Computed values

Formula & Space group & System & Method & Remark & Result & experiment \\
\hline
B20 RhSi & P2₁3 & (210) face & PBEsol & - & E_vac − EF 4.9 eV & - \\
Nb2 O8 Zn1 Zr1 & P2 & (111) face & r2SCAN & - & surface formation energy 1.2 J/m2 & - \\
Cr4 Cu1 Ga1 Te8 & F-43m & - & Boltzmann equation in r2SCAN & - & fraction of the phonon thermal conductivity carried by interband tunneling at 300 K (r2SCAN BTE) 2.00 %; mean phonon Γ/ω at 300 K (r2SCAN BTE) 1.10 % & - \\
Ge1 O8 Ti3 & P-43m & - & HSE06 & - & computed direct band gap 3.97 eV; computed energy gap including spin-orbit interaction 3.88 eV & - \\
Co3 Y1 & R-3m & (01-15) face & r2SCAN & perhaps lowered by a distortion & surface formation energy 1.7 J/m2 & - \\
Ga2 Sr5 & C2/c & - & r2SCAN & - & bulk modulus 19 GPa & - \\
Hf1 Ni4 P2 & P4₂/mnm & - & r2SCAN & - & net spin moment 0.0 μ_B/atom & - \\
YSc3S6 & P21/m & - & r2SCAN+rVV10 & - & computed band gap 1.0 eV & - \\
Cu1 Ga1 Te3 Zn1 & Cm & - & r2SCAN & - & ΔHf -0.4 eV atom⁻¹ & - \\
Al2 Pb1 Te1 & I-42d & - & HSE06+D3 & - & ΔHf 0.0 eV atom⁻¹ & - \\
Ni4 P2 Ta1 & P4₂/mnm & - & r2SCAN+rVV10 & - & shear modulus 93 GPa; Young modulus 248 GPa & - \\
Ga11 Nb1 O28 Pr6 & C2 & - & r2SCAN & - & D_calc 6.02 g/cm^3; energy above the lowest-energy combination of other phases 22 meV per atom & - \\
Al1 Ca1 Ge1 H1 & P6₃mc & - & r2SCAN & - & ΔHf -0.6 eV atom⁻¹ & - \\
Cu1 Mn2 O8 P2 & P-1 & - & r2SCAN+U & - & volume 12 A^3/atom & - \\
Mn1 O20 Ru4 Sr10 & I4/m & - & r2SCAN & the magnetic order is undecided & site magnetic moment (max.) 3.13 μ_B; magnetization 0.32 T; energy of the lowest non-ferromagnetic order relative to the ferromagnetic state 2 meV per magnetic atom & - \\
Ba1 O4 Pd2 & I4₁/a & - & r2SCAN & - & site magnetic moment (max.) 0.44 μ_B; magnetization 0.23 T; magnitude of the spin polarisation P at the Fermi energy 92 %; energy of the lowest non-ferromagnetic order relative to the ferromagnetic state 7 meV per magnetic atom & - \\
K4 Nb3 O10 & I4/mmm & - & r2SCAN & the magnetic order is undecided & site magnetic moment (max.) 0.22 μ_B; magnetization 0.05 T; magnitude of the spin polarisation P at the Fermi energy 86 %; energy of the lowest non-ferromagnetic order relative to the ferromagnetic state 0.0 meV per magnetic atom & - \\
trirutile-type NiTa₂O₆ & - & - & r2SCAN & - & D_calc 8.45 g/cm^3; energy above the lowest-energy combination of other phases -32 meV per atom; atomization energy per atom 6.87 eV atom⁻¹ & - \\
Li1 Te4 Y3 & I4/mmm & wavelength: 633, thickness: 10 & PBEsol & - & smallest eigenvalue of the plasma frequency tensor 2.78 eV; intermediate-to-maximum principal plasma frequency ratio 1; optical transmission window width above the lowest-energy plasmon 0.00 eV; reflectivity R(λ = 633 nm) 23 %; plasmonic quality factor −ε1/ε2 at 633 nm 0.00; CIE 1976 lightness (L*) 56 & - \\
CaY2O4 & Fd-3m & - & r2SCAN & - & high-frequency dielectric constant ε∞ 3.47; lowest optical phonon frequency at Γ 94 1/cm; highest zone-centre vibrational frequency including the LO shift 588 1/cm & - \\
Na1 Pb4 S5 & Immm & (010) face & r2SCAN+rVV10 & - & surface formation energy 0.4 J/m2 & - \\
C1 Sc2 & P-3m1 & - & LDA & - & ΔHf -0.5 eV atom⁻¹ & - \\
Ca3 O6 W1 & R-3 & - & r2SCAN+U & - & ΔHf -3.1 eV atom⁻¹ & Ca3 O6 W1 (P21/c): formation enthalpy -2930.5 kJ/mol (298 K) \\
Cs2 Se1 & Pnma & (011) face & r2SCAN+rVV10 & - & surface formation energy 0.3 J/m2 & - \\